First-principles data

## yttrium scandate (YScO3) in Pnma, substitutional Zr impurity at the Y site (ZrY)
HSE06 hybrid DFT results
(1+/0) charge transition level above the VBM: 5.06 eV
(1+/0) charge transition level below the CBM: 1.27 eV
(0/1-) charge transition level above the VBM: 5.46 eV
(0/1-) charge transition level below the CBM: 0.87 eV
(1-/2-) charge transition level above the VBM: 5.82 eV
(1-/2-) charge transition level below the CBM: 0.51 eV